Simulation summary

| crystal | space group | case | theory | remark | result |
|---|---|---|---|---|---|
| ZnO | - | copper dopant on a zinc site complexed with a sulfur dopant on an oxygen site (CuZn–SO), charge +1, spin 1, about Cs symmetry, nucleus: O with 1 Cu at 1.90 Å and 3 Zn at 2.02 to 2.03 Å, 1.9 Å from the atom with the most spin | PBEsol on HSE06 geometries | another electronic state than HSE06's | a_iso(¹⁷O) -15.3 MHz; anisotropic ¹⁷O hyperfine coupling constant b (A∥ = a + 2b) -13.7 MHz; e²qQ/h for ¹⁷O -3.06 MHz; Voronoi atomic spin population ρ 0.193 electrons |
| monoclinic ZrO2 | P21/c | Ga on Zr's site next to Ga on Zr's site, charge -1, spin 1/2, about C1 symmetry, nucleus: O with 1 Ga at 1.91 Å and 2 Zr at 2.10 to 2.13 Å, 2.77 Å from the atom with the most spin | r²SCAN on HSE06 geometries | this charge is never the stable one; in a test radical the isotropic part was over 25% off the all-electron value | a_iso(¹⁷O) -3.66 MHz; anisotropic ¹⁷O hyperfine coupling constant b (A∥ = a + 2b) -3.77 MHz |
| monoclinic HfO2 | - | fluorine dopant on an oxygen site complexed with a scandium dopant on a hafnium site (FO–ScHf), charge +1, spin 1/2, on the O site with 3 Hf at a mean 2.08 Å, about C1 symmetry, nucleus: O with 3 Hf at 2.04 to 2.19 Å, 2.69 Å from the atom with the most spin | HSE06 hybrid DFT | - | a_iso(¹⁷O) -11.7 MHz; anisotropic ¹⁷O hyperfine coupling constant b (A∥ = a + 2b) -11.1 MHz; e²qQ/h for ¹⁷O -1.61 MHz; EFG asymmetry parameter η 0.87; Voronoi atomic spin population ρ 0.063 electrons; s-orbital spin population in the atom's PAW sphere 0.002 electrons |
| α-Al2O3 | R-3c | N on O's site next to Zr on Al's site, charge +1, spin 1/2, about C1 symmetry, nucleus: O with 4 Al at 1.87 to 2.00 Å, 2.73 Å from the atom with the most spin | DD-PBE0 on HSE06 geometries | - | a_iso(¹⁷O) -4.58 MHz; anisotropic ¹⁷O hyperfine coupling constant b (A∥ = a + 2b) -3.12 MHz; e²qQ/h for ¹⁷O 2.32 MHz; Voronoi atomic spin population ρ 0.016 electrons |
| MgO | - | iron dopant on a magnesium site (FeMg), charge -1, spin 3/2, about D2h symmetry, nucleus: O with 5 Mg at 2.01 to 2.09 Å and 1 Fe at 2.22 Å, 2.22 Å from the atom with the most spin, mean of 2 alike | DD-PBE0 on HSE06 geometries | - | a_iso(¹⁷O) -10.0 MHz; anisotropic ¹⁷O hyperfine coupling constant b (A∥ = a + 2b) -1.38 MHz; e²qQ/h for ¹⁷O 0.38 MHz; Voronoi atomic spin population ρ 0.027 electrons |
| C-type Y2O3 | - | silicon dopant on an yttrium site complexed with a zirconium dopant on an yttrium site (SiY–ZrY), charge +1, spin 1/2, on the Y site with 6 O at a mean 2.28 Å and the Y site with 6 O at a mean 2.28 Å, about C1 symmetry, nucleus: O with 1 Zr at 2.19 Å and 3 Y at 2.25 to 2.34 Å, 2.19 Å from the atom with the most spin | HSE06 hybrid DFT | this charge is never the stable one | a_iso(¹⁷O) -8.01 MHz; anisotropic ¹⁷O hyperfine coupling constant b (A∥ = a + 2b) -2.52 MHz; e²qQ/h for ¹⁷O -1.10 MHz; EFG asymmetry parameter η 0.59; Voronoi atomic spin population ρ 0.046 electrons; s-orbital spin population in the atom's PAW sphere 0.001 electrons |
| ordered Hf0.5Zr0.5O2 | No. 7 | manganese dopant on a hafnium site (MnHf), polar orthorhombic phase, Hf and Zr in alternate (001) planes, charge +1, spin 2, about C1 symmetry, nucleus: O with 1 Mn at 1.97 Å, 1 Zr at 2.41 Å and 1 Hf at 2.51 Å, 1.97 Å from the atom with the most spin | DD-PBE0 on HSE06 geometries | a state with opposed spins is lower; the ground state is unsure | a_iso(¹⁷O) -11.3 MHz; anisotropic ¹⁷O hyperfine coupling constant b (A∥ = a + 2b) -29.4 MHz; e²qQ/h for ¹⁷O -11.7 MHz; Voronoi atomic spin population ρ 0.785 electrons |
| α-quartz SiO2 | - | gallium dopant on a silicon site complexed with a sulfur dopant on an oxygen site (GaSi–SO), charge 0, spin 1/2, about C1 symmetry, nucleus: O with 2 Si at 1.62 Å, 3.35 Å from the atom with the most spin | HSE06 hybrid DFT | - | a_iso(¹⁷O) -4.86 MHz; anisotropic ¹⁷O hyperfine coupling constant b (A∥ = a + 2b) -1.51 MHz; e²qQ/h for ¹⁷O -5.33 MHz; EFG asymmetry parameter η 0.32; Voronoi atomic spin population ρ 0.012 electrons; s-orbital spin population in the atom's PAW sphere 0.001 electrons |
| GaP | - | oxygen dopant on a phosphorus site complexed with a hydrogen interstitial defect (O_P–H_i), charge +1, spin 1/2, about Cs symmetry, nucleus: O with 1 H at 0.99 Å and 2 Ga at 2.03 to 2.04 Å, part of the defect, 3.17 Å from the atom with the most spin | PBEsol on HSE06 geometries | this charge is never the stable one | a_iso(¹⁷O) -125 MHz; anisotropic ¹⁷O hyperfine coupling constant b (A∥ = a + 2b) -9.14 MHz; e²qQ/h for ¹⁷O 5.50 MHz; Voronoi atomic spin population ρ 0.064 electrons |
| zircon (ZrSiO4) | - | hydrogen interstitial defect (H_i), charge 0, spin 1/2, about C1 symmetry, nucleus: O with 1 Si at 1.61 Å and 2 Zr at 2.16 to 2.19 Å, 2.16 Å from the atom with the most spin | PBEsol on HSE06 geometries | this charge is never the stable one | a_iso(¹⁷O) 4.96 MHz; anisotropic ¹⁷O hyperfine coupling constant b (A∥ = a + 2b) -1.19 MHz; Voronoi atomic spin population ρ 0.029 electrons |
| β-Ga2O3 | No. 12 | manganese dopant on a gallium site (MnGa), charge -1, spin 5/2, on the Ga site with 6 O at a mean 2.00 Å, about Cs symmetry, nucleus: O with 3 Ga at 1.84 to 2.03 Å and 1 Mn at 2.25 Å, 2.25 Å from the atom with the most spin, mean of 3 alike | PBEsol on HSE06 geometries | - | a_iso(¹⁷O) -8.81 MHz; anisotropic ¹⁷O hyperfine coupling constant b (A∥ = a + 2b) -1.35 MHz; e²qQ/h for ¹⁷O 3.48 MHz; Voronoi atomic spin population ρ 0.053 electrons |
| A-La2O3 | - | tin dopant on a lanthanum site (SnLa), charge 0, spin 1/2, about C3v symmetry, nucleus: O with 1 Sn at 2.09 Å and 3 La at 2.46 to 2.56 Å, 2.09 Å from the atom with the most spin, mean of 3 alike | r²SCAN on HSE06 geometries | this charge is never the stable one; in a test radical the isotropic part was over 25% off the all-electron value | a_iso(¹⁷O) -68.7 MHz; anisotropic ¹⁷O hyperfine coupling constant b (A∥ = a + 2b) -17.8 MHz |
| rutile GeO2 | No. 136 | copper dopant on a germanium site (CuGe), charge 0, spin 3/2, about Cs symmetry, nucleus: O with 2 Ge at 1.85 Å and 1 Cu at 1.95 Å, 1.95 Å from the atom with the most spin, mean of 2 alike | r²SCAN on HSE06 geometries | in a test radical the isotropic part was over 25% off the all-electron value | a_iso(¹⁷O) -30.0 MHz; anisotropic ¹⁷O hyperfine coupling constant b (A∥ = a + 2b) -6.46 MHz |